Ti (P6$_3$/mmc, No. 194), free-standing 0.42 nm diameter [10-10] nanowire, 4 atoms per repeat
functional: r2SCAN
remark: magnetic here, unlike the bulk, perhaps spuriously; a lower magnetic state may have been missed
highest atom-resolved magnetic moment: 1.30 μB
net total of the atom-resolved magnetic moments (4-atom cell): 5.20 μB

reaction Ru(CH2CHCH2)2(cod)* → Ru(cyclo[CCH2CH2CHCHCH2CH2CH])(CH2CHCH2)2* + H* on Ru(0001) precovered with 10.1 H per nm², 1.59 nm² cell, cod: 1,5-cyclooctadiene
functional: harmonic transition-state theory on RPBE//rev-vdW-DF2
remark: the search may have missed a lower arrangement of the layer; any barrier to entering the layer is left out; may be too fast, as any rise to the separated fragments isn't counted
base-10 logarithm of the reaction probability per incident gas molecule at 300 °C, if not blocked by the layer: -24.5

Ge(110), with one H on each top Ge atom, etch step (*Ge)(*GeH)2Ge(OCH3) + H2O(g) → (*Ge)(*GeH)Ge(OCH3)(OH) + *GeH2 (H2O breaking the Ge-Ge chain bond), 1.36 nm² cell
functional: transition-state theory on HSE06-D3(BJ)//r²SCAN+rVV10 with a ωB97M-V cluster correction
remark: r2SCAN+rVV10 missed its lab check on barriers
common logarithm of the rate in s⁻¹ per empty site for crossing the barrier from the gas at 1 Torr and 25 °C: -29.4
common logarithm of the rate in s⁻¹ per empty site for crossing the barrier from the gas at 1 Torr and 250 °C: -15.7
common logarithm of the rate in s⁻¹ per empty site for crossing the barrier from the gas at 1 Torr and 600 °C: -8.3
log base 10 of the per-second reaction rate constant of the adsorbed species at 25 °C: -23.5
log base 10 of the per-second reaction rate constant of the adsorbed species at 250 °C: -8.5

attack of HF$_2$⁻, accompanied by NH$_4$⁺, that cleaves the Ge–Si bond of Ge(SiH$_3$)$_2$(OH)-SiH$_3$ (a molecular model of SiGe) in water, 3 further explicit waters, etchant at 1 mol/L, its parts already together, direct path with no adduct
functional: LC-ωPBE-D3(BJ)/SMD//B3LYP-D4
remark: this method missed its lab check; ωB97M-V's barriers for Ge and SiGe are far above those from measured etch rates
Gibbs free energy barrier at 25 °C (largest rise from the reactants or any preceding minimum): 170.8 kJ mol⁻¹
log10(k$_{Eyring}$/s⁻¹) per bond at 25 °C with 1 mol/L pre-associated etchant: -17.1

gas-phase dissociative electron attachment e⁻ + Pt(MeCp)Me2(NH2) → PtMe2(NH2) + MeCp⁻
functional: B2GP-PLYP-D3(BJ)//ωB97X-D3(BJ)
remark: not checked against measurements
thermodynamic energy threshold E$_{thr}$ at 0 K: 1.15 eV

β-Si3N4(0001) with 6.0 NH2 and 6.0 NH per nm², reaction NH2* + aniline → NHPh* + NH3 (surface group's replacement), 1.50 nm² cell
functional: HSE06-D3(BJ)//r²SCAN+rVV10
calculated initial band gap E$_g$ of the thin slab with its surface states: 4.14 eV
vacuum-referenced highest occupied level of the unreacted slab: -4.87 eV
vacuum-aligned lowest empty level of the slab before the surface reaction: -0.73 eV
calculated band gap of the thin slab after the reaction step (surface states included, any gas-phase product removed): 4.25 eV
vacuum-referenced highest occupied level of the reacted slab once any volatile product has desorbed: -5.12 eV
energy of the slab's lowest unoccupied state relative to the vacuum level after reaction and removal of any gas-phase product: -0.87 eV

reaction Ru(C6H6)(chd)* → Ru(chd)* + C6H6* on Al-terminated RuAl(100) precovered with 1.2 chd per nm², 1.61 nm² cell, chd: 1,3-cyclohexadiene
functional: rev-vdW-DF2
remark: this method missed its lab check on clean surfaces' barriers; DFT didn't follow the whole path; the clean surface's value is doubtful; it binds differently on the clean surface
ΔE$_{TS}$ relative to the clean surface (gas-phase reference for both): -0.34 eV

Co (Fm-3m), Re on Co's site
functional: PBEsol
local moment of the impurity atom: -0.3 μB
total magnetization change on defect formation: -6.3 μB

wurtzite GaN, defect pair of a substitutional Fe impurity at the Ga site and a substitutional Li impurity at the Ga site, charge 0, spin 5/2, about C1 symmetry, nucleus: Ga with 4 N at 1.93 to 1.96 Å, 3.2 Å from the atom with the most spin
functional: DD-PBE0 on HSE06 geometries
remark: the ground state is unsure; may be spin-contaminated
⁶⁹Ga quadrupole coupling constant: 11.5 MHz
N↑ − N↓ in the atom's Voronoi cell: 0.018 electrons

SiH$_2$I adsorbed on the CH$_3$-precovered Si-terminated TaSi$_2$(10-12) surface (7.9 CH$_3$/nm²), 1.53 nm² cell
functional: rev-vdW-DF2
remark: the surface itself rearranges; the layer rearranges into a higher form than its reference, and a lower one may exist; an adsorbed state may be short-lived; the layer has a lower arrangement that the search missed
sum of net atomic Bader charges over the adsorbate: -0.76 e
Δφ on adsorption: 0.14 eV
highest harmonic vibrational frequency of the adsorbate: 1607 cm-1

the gas-phase protolysis ScBr3 + CH3SH → Sc(CH3S)Br2 + HBr
functional: collision-limit rate theory on ωB97M-V//ωB97X-D3(BJ)
remark: this method missed its lab check on rates; no saddle was found, and the real rate may be far lower
log10 of an upper limit on the rate constant (cm³ molecule⁻¹ s⁻¹) at 100 °C in the high-pressure limit: -20.3
log10 of an upper limit on the rate constant (cm³ molecule⁻¹ s⁻¹) at 200 °C in the high-pressure limit: -18.1
log10 of an upper limit on the rate constant (cm³ molecule⁻¹ s⁻¹) at 300 °C in the high-pressure limit: -16.6
log10 of an upper limit on the rate constant (cm³ molecule⁻¹ s⁻¹) at 400 °C in the high-pressure limit: -15.6

amorphous In-Ga-Zn-O (In:Ga:Zn = 1:1:4), O atom (bonded to 2 In and 1 Zn; 3.01 Å from the defect) at an O vacancy with one H 3.0 Å away (charge -1; as H on metal; the missing O was bonded to 1 In and 2 Zn; the metals nearest to the vacant site are In at 1.5 Å, Zn at 1.7 Å, Zn at 2.6 Å, Ga at 3.1 Å and Zn at 3.1 Å)
functional: LAK on r²SCAN geometries
remark: such values missed their lab check; a learned potential made the glass; metals trap two of the electrons, and in HSE06 such forms are almost never as stable as charge +1
¹⁷O QCC (C_Q): 4.47 MHz